Computed values

- NiCo$_{3}$Te$_{8}$ (space group R-3m, No. 166): r2SCAN+rVV10 NN Co–Te separation 2.52 angstrom, NN Ni–Te separation 2.56 angstrom
- ScNiRuIn (space group F-43m, No. 216): DFT-r2SCAN free-carrier plasma frequency 3.06 eV, √⟨v_F²⟩ 4.26 ×10⁵ m/s, ρλ 25.2 ×10⁻¹⁶ Ω m²